Simulation summary

[Hg(H2O)6]^2+ + C2H3N3 <=> [Hg(C2H3N3)(H2O)5]^2+ + H2O (aqueous), ligand, in any protonation state: 1,2,4-triazole; LC-ωPBE-D3(BJ)/SMD//B3LYP-D4 with no outer waters (remark: the same calculation in ωB97M-V/SMD missed its lab check; the method's mean absolute error on like measurements is 8.8 log units); base-10 logarithm of the binding constant K at 25 °C: 4.5
Ir(CH2CHCH2)* → Ir(CH2CHCH)* + H* step on the Si-terminated IrSi(011) slab (axes b < a < c); RPBE//rev-vdW-DF2 (remark: the barrier may be too low, as DFT didn't follow the whole path); barrier height from the adsorbed reactant to the transition state: 1.62 eV
initially clean Si(100)-p(2×2) with buckled dimers after adsorption of 5.1 HBr molecules per nm², 1.18 nm² cell; r2SCAN+rVV10 (remark: a rebuilt layer, which a real surface needn't reach; from a provisional projection); baseline mean ICOHP per surviving Si–Si back bond, prior to modification, surface Si that goes on to bond 1 added Br: -5.59 eV; mean ICOHP of the intact Si–Si back bonds after modification, for surface Si bonded to 1 added Br: -5.30 eV
bare C54-TiSi2(001), surface Si atom (bonded to Si and 4 Ti, and to Si of the adsorbate; 0.2 Å above the adsorbate-free surface's top heavy atom) beside reacted SiMe3Cl (split into C3H9Si (on Si and Ti) and Cl (on Ti)), coverage 0.64 per nm²; r2SCAN on r2SCAN+rVV10 geometries (remark: the thin slab distorts; the surface is metastable, as it has a lower form; other products may be lower); ground-state Bader charge of Si: -0.48 e; QTAIM charge of Si in the presence of the core hole, including the hole's charge: -1.27 e
Si at the (10-13)[1-210] symmetric tilt grain boundary of hcp Ru, substituting for Ru 3.6 Å from the boundary plane, one solute atom per 0.67 nm²; r2SCAN meta-GGA (remark: this method missed its lab check); energy of the segregated solute minus that of the solute on a substitutional site in bulk Ru: 0.03 eV
amorphous In-Ga oxide (In:Ga = 2:1), In atom (bonded to 6 O; 3.86 Å from the defect) at an O vacancy holding one H (charge +1; as H on metal; the missing O was bonded to 2 In and 1 Ga; nearest metals In at 1.9 Å, In at 2.1 Å, Ga at 2.6 Å, Ga at 3.1 Å and Ga at 3.3 Å); HSE06 on r2SCAN geometries (remark: such values missed their lab check, which had only other elements; a learned potential made the glass; the sign means little, as η is near 1); ¹¹⁵In C_Q: -81 MHz
polar Pca2₁ phase of Hf0.5Zr0.5O2 with 3.12 cat.% Mg and compensating vacancies on 1.56% of O sites, (001) film at 0% biaxial strain, one quasi-random Zr16Hf15MgO63 cell, uniform polarization reversal with oxygen crossing the cation planes, through Pbcm; DFT (PBEsol) (remark: the same calculation in r2SCAN+rVV10 missed its lab check; real films switch at far lower fields); forward intrinsic coercive field (maximum-slope estimate from the switching path): 16.2 MV/cm; backward intrinsic coercive field (maximum-slope estimate from the switching path): 16.1 MV/cm
an adlayer of atomic Mo on Si-terminated tetragonal MoSi2(112), 1.24 nm² cell; rev-vdW-DF2 (remark: not checked against measurements; the surface itself rearranges; at best metastable in rev-vdW-DF2; lies above a mixture of thinner and denser layers in rev-vdW-DF2); average formation energy per adsorbate at a coverage of 9.7 nm⁻², relative to bulk Mo: 0.62 eV
normal O site near the interface of an amorphous Al2O3 film on amorphous In3GaZn2O8, 2.1 Å into the amorphous Al2O3 from interface 2, total charge +1, reaction: O-H → H on another O, sought towards the channel's middle; HSE06 hybrid DFT (remark: one path at one site in one model; an end point may not be fully relaxed; not checked against measurements); activation barrier in the forward direction: 0.83 eV; activation energy of the reverse reaction: 0.25 eV; total-energy change from initial to final state: 0.57 eV
amorphous SiO2 with 4.1 OH per nm², tetrakis(tert-butoxo)hafnium adsorbed on a full inhibitor layer of (dimethylamino)trimethylsilane (bound by SiMe3(NMe2) + H* → SiC3H9* + C2H7N; 2.8 per nm²), less one molecule per cell,, 1.45 nm² cell; rev-vdW-DF2//r2SCAN+rVV10 (remark: not checked against measurements; one patch of a glass that a learned potential made; the slab has a lower form); adsorption energy for molecular (undissociated) adsorption, negative if favorable: -0.82 eV
4H-silicon carbide [P63mc], Si self-interstitial, 4H polytype, charge 0, Cs symmetry, local vibrational mode: the 2nd highest of 4 found about its light atoms, mainly a stretch of Si-Si, in a phonon gap; PBEsol at r2SCAN's lattice (remark: its lab check passed, but had no case like this; further local modes may be missing); harm. freq.: 698 cm-1
clean α-Al2O3(0001) slab, N atom (bonded to 3 H, and to Al of the surface) of intact adsorbed NH3, coverage 0.73 per nm²; HSE06 ΔSCF on r2SCAN+rVV10 geometries (remark: not checked against measurements); nitrogen 1s core-electron binding energy shift (ΔCEBE) from N bonded to 3 H in gaseous NH3: 1.87 eV
hydrolysis of the Si–O bond of Si(OSiH3)(CH3)2-OSiH3 (a low-k organosilicate cluster model) in aqueous solution, 3 further explicit waters, in pure water, associative path; r2SCAN-D4/SMD//B3LYP-D4 (remark: this method missed its lab check); ΔG‡ at 25 °C (maximum rise in G from the reactants or any prior minimum): 122.2 kJ/mol; log10 of the Eyring rate constant per bond (s⁻¹) in pure water at 25 °C: -8.6
monolayer SnSe2 on monolayer GaSe in parallel alignment, on sliding from AbbA BcA to AbbA CaB registry, sites lettered from the bottom, anions in capitals, strained to a common lattice; rev-vdW-DF2 (remark: not checked against measurements); cell parameter a: 3.809 Å; change in the electrostatic potential rise from the vacuum below to the vacuum above: 77.5 mV; switchable 2D polarisation (half the magnitude of the change in vertical dipole per unit area): 0.343 pC/m
TiN (100), bare, reaction Ru(tmm)(CO)3 → C7H5O3Ru* + H* (by C-H scission, with the H going to the surface's N; Ru(tmm)(CO)3 = tricarbonyl(trimethylenemethane)ruthenium), 1.16 nm² cell; RPBE//r2SCAN+rVV10 (remark: not checked against measurements); reaction energy to the adsorbed products, relative to the separated reactants: 1.65 eV
Sc-doped m-ZrO2 (P21/c), 6.25 cat% Sc, with 1.56% compensating O vacancies, clamped to the polar phase's (001) plane at +2% biaxial strain, in its own lowest orientation, one quasi-random Zr30Sc2O63 cell; r2SCAN+rVV10; mean BEC of Sc: 3.90 e; mean BEC of Zr: 5.27 e; mean BEC of O: -2.63 e
adsorbate-free Rh(111), N atom (bonded to H and 2 Si) of intact adsorbed SiMe3(NHSiMe3), coverage 1.01 per nm²; r2SCAN ΔSCF on r2SCAN+rVV10 geometries (remark: not checked against measurements; at best metastable, as a reacted form is lower); core-level N 1s binding-energy shift (relative to N bonded to H and 2 Si in gaseous SiMe3(NHSiMe3), after adding the adsorbate-free surface's work function): -0.72 eV; initial-state part of the N 1s shift (relative to N bonded to H and 2 Si in gaseous SiMe3(NHSiMe3), after adding the adsorbate-free surface's work function): 1.09 eV; final-state (screening) part of the N 1s shift (relative to N bonded to H and 2 Si in gaseous SiMe3(NHSiMe3), after adding the adsorbate-free surface's work function): -1.81 eV
freestanding (100)-oriented HfO2 thin film 6 cation layers thick, cut from the ferroelectric orthorhombic Pca2_1 phase, polar axis c, 1×2 cell, bare, doped with 1 Al for Hf and 1 interstitial H per 51 Å² cell, dopants in the outermost cation layer; r2SCAN+rVV10 (remark: not checked against measurements; the doped film is only metastable; the k-mesh can miss a band edge); IE (dopant-side face): 7.54 eV; far-side ionization potential (IP): 7.67 eV; electron affinity of the surface near the dopants: 3.23 eV; depth of the conduction band minimum below the vacuum level of the far face: 3.37 eV; calculated VBM–CBM gap (counting any surface states): 4.31 eV
the reaction N(CH3)2* + O* → CH3NCH2* + OH* on Mo(110); harmonic transition-state theory on rev-vdW-DF2 (remark: this method missed its lab check on barriers; a lower path, on which other bonds change too, may exist); log10(kf/s⁻¹) at 200 °C, per site at unit coverages: -0.6; log10(kf/s⁻¹) at 300 °C, per site at unit coverages: 1.7; log10(kf/s⁻¹) at 400 °C, per site at unit coverages: 3.3; log10(k_rev/s⁻¹) at 300 °C, per site at unit coverages: 4.4
Cu3Al [Pmmn], interstitial Cu, Cu-Cu dumbbell on Cu's site, oriented about ⟨10-1⟩, with the a axis shorter than b; r2SCAN + dilute-defect thermodynamics with r2SCAN vibrations (remark: not checked against measurements); log10 of the equilibrium defect concentration per lattice site at 400 °C in the stoichiometric crystal: -21.0; log10 of the equilibrium defect concentration per lattice site at 400 °C with 0.2 at.% excess Al: -21.1; log10 of the equilibrium defect concentration per lattice site at 400 °C with 0.2 at.% excess Cu: -20.9
amorphous phase of In-Ga-Zn-O with 1:3:2 cation stoichiometry, O atom (bonded to 2 Ga and 1 Zn; 3.40 Å from the defect) at an O vacancy (charge 0; the missing O was bonded to 1 In, 1 Ga and 1 Zn; nearest metals Zn at 1.7 Å, In at 2.0 Å, Ga at 2.6 Å, Zn at 3.2 Å and Ga at 3.6 Å); r2SCAN meta-GGA (remark: not checked against measurements; a learned potential made the glass; with the core hole its sign may differ); ΔEB(O 1s, initial state) with respect to the pristine-film O average: -0.51 eV; O 1s BE shift (initial state only, same atom, defective minus pristine): 0.04 eV
hydrolysis of Si(CH3)(OH)2–NHSiH3 (a cluster mimicking SiCN) at the Si–N bond promoted by H3PO4(aq), 3 further explicit waters, etchant at 1 mol/L, associative path; ωB97M-V/SMD//B3LYP-D4 (remark: this method missed its lab check; the change with temperature is unreliable; ωB97M-V's Si-N barriers are far below those from measured etch rates); ΔG‡ at 80 °C (maximum rise in G from the reactants or any prior minimum): 56.8 kJ/mol; log10 of the Eyring rate constant per bond (s⁻¹) at 80 °C and 1 M etchant: 4.5; ΔG‡ at 160 °C (maximum rise in G from the reactants or any prior minimum): 74.8 kJ/mol; log10 of the Eyring rate constant per bond (s⁻¹) at 160 °C and 1 M etchant: 3.9
Mg at the coincidence boundary between Cu (111) and Ti (0001), substituting on the most compressed Cu site, one solute atom per 0.66 nm², matched at 4:3 surface cells, rotated by 30°, Ti strained by -0.6% and -0.6%; r2SCAN meta-GGA (remark: not checked against measurements; an idealized interface, with no sites tried inside the Ti); energy of the segregated solute minus that of the solute on a substitutional site in bulk Cu: 0.00 eV
YAl3N4 [Cm], interstitial Mg, an ordered alloy; DD-RSH-CAM (remark: a lower state may be missing; a further charge may be stable; this method missed its lab check); q_max (stable charge states): 2 e; lowest stable charge state: 0.00 e